O interstitial at the asymmetric 77° (9 -5 -4 -3)/(-3 8 -5 -7) grain boundary in hcp Ru, 116 sites prescreened with a machine-learned potential, this one at rank 60 from the most stable, 1.09 solute atoms per square nanometre by r2SCAN → nearest-neighbour O–Ru spacing (minimum) 1.96 Å, O solute Bader net charge -0.98 e, Voronoi volume of the O solute 10.5 Å^3